{"formula": "Ti2MoS4", "sg": "C2/m", "xc": "r2SCAN", "formation energy [eV per atom]": -1.31}
{"formula": "La2CuGaAl6", "sg": "P4mm", "xc": "r2SCAN", "states at the Fermi level [per eV per atom]": 0.28}
{"formula": "ScCo4In", "sg": "F-43m", "xc": "r2SCAN", "nearest neighbours (Co–Co) [Å]": 2.43, "nearest neighbours (Co–In) [Å]": 2.87, "nearest neighbours (Sc–Co) [Å]": 2.87}
{"formula": "Ca2Pd3Sn5", "sg": "Cmc21", "xc": "r2SCAN", "resistivity times mean free path along worst axis [×10⁻¹⁶ Ω m²]": 58.6}
{"formula": "Sr2Pd3PtSb4", "sg": "P-4m2", "xc": "r2SCAN", "nearest neighbours (Pd–Sb) [Å]": 2.64, "nearest neighbours (Pt–Sb) [Å]": 2.70, "nearest neighbours (Sr–Pd) [Å]": 3.48}
{"formula": "VW", "sg": "P4/nmm", "xc": "r2SCAN", "permittivity at 633 nm (ε1)": -0.27, "permittivity at 633 nm (ε2)": 25}
{"formula": "La5AgTe4", "sg": "Immm", "xc": "r2SCAN+rVV10", "volume [Å³ per atom]": 33.2}
{"formula": "Ti4SiBi2", "sg": "I4/mcm", "xc": "r2SCAN", "sizes of spin moments (with spin-orbit coupling, Ti) [μB]": 0.48}
{"formula": "LiCuZrSe3", "sg": "P2_1/m", "xc": "r2SCAN", "field gradient Vzz (Li) [×10²¹ V/m²]": 0.059, "field gradient's asymmetry (Li)": 0.29, "quadrupole coupling size (Li) [MHz]": 0.057, "highest NQR line (Li) [MHz]": 0.029, "field gradient Vzz (Cu) [×10²¹ V/m²]": 1.64, "field gradient's asymmetry (Cu)": 0.30}
{"formula": "perovskite LaPdO3", "xc": "r2SCAN", "permittivity at 633 nm (ε1)": 1.2, "permittivity at 633 nm (ε2)": 9.3}
{"formula": "Hf2Ga3Al", "sg": "Cmmm", "xc": "r2SCAN", "mean interband ε2 from 800 to 2500 nm": 33}
{"formula": "Y3Mg3Zn2Al", "sg": "P-62m", "xc": "r2SCAN", "remark": "metallic, and in good metals electrons carry most of the heat", "electronic thermal conductivity by Wiedemann Franz at 300 K [W/(m K)]": 19, "bulk over shear modulus": 1.98, "longitudinal sound speed [km/s]": 4.94, "transverse sound speed [km/s]": 2.71, "mean sound speed [km/s]": 3.02, "Debye temperature [K]": 316, "minimum lattice thermal conductivity [W/(m K)]": 0.71}
{"formula": "Cd(CH4N2S)2(SCN)2", "sg": "P-1", "xc": "HSE06", "calculated band gap [eV]": 4.64}
{"formula": "LiCoPaO4", "sg": "Imma", "xc": "r2SCAN+U shifted to the HSE06 gap", "onset of direct absorption at 1 per μm [eV]": 4.52, "calculated onset above band gap [eV]": 0.14, "onset of direct absorption at 10 per μm [eV]": 4.81, "direct absorption at 589 nm [per μm]": 0.00, "efficiency of an ideal solar cell 0.5 μm thick by direct absorption [%]": 0.0}
{"formula": "NaTlGeO4", "sg": "Pnma", "xc": "r2SCAN", "formation energy [eV per atom]": -1.53}
{"formula": "Mg4Pt7Si6", "sg": "Im-3m", "xc": "r2SCAN", "states at Fermi level with spin-orbit coupling [per eV per atom]": 0.18, "cohesive energy with spin-orbit coupling [eV/atom]": 4.97}
{"formula": "Pd5CuIn2", "sg": "Pbam", "xc": "r2SCAN", "nearest neighbours (Pd–Cu) [Å]": 2.64, "nearest neighbours (Pd–In) [Å]": 2.74}
{"formula": "GaTi2S4", "sg": "Fd-3m", "xc": "r2SCAN", "band centre from the Fermi level (filled shells, S 3p) [eV]": -4.53}
{"formula": "BaScAu2Sb2", "sg": "P-3m1", "xc": "r2SCAN+rVV10", "permittivity at 633 nm (ε1)": 4.6, "permittivity at 633 nm (ε2)": 19}
{"formula": "C7H5BrO2", "sg": "C2/c", "xc": "r2SCAN+rVV10 shifted to the HSE06 gap", "refractive index at 589 nm (along b)": 1.68, "refractive index at 589 nm (perpendicular to the ab plane)": 1.89, "refractive index at 589 nm (along a)": 2.09}
{"formula": "K3FeO4", "sg": "Pnma", "xc": "r2SCAN+U", "electron mass (along b) [m_e]": 7.1, "electron mass (along c) [m_e]": 46}
{"formula": "ZrRuIrAl", "sg": "F-43m", "xc": "r2SCAN", "electrons per atom (filled shells, Al 3p)": 2.2, "band centre from the valence band top (filled shells, Al 3p) [eV]": -3.88}
{"formula": "Ca3Cu6Zn2", "sg": "Im-3m", "xc": "r2SCAN", "states at the Fermi level [per eV per atom]": 0.47}
{"formula": "Ba2AgAs", "sg": "Fm-3m", "xc": "r2SCAN+rVV10", "distance to the next valence band [eV]": 1.23}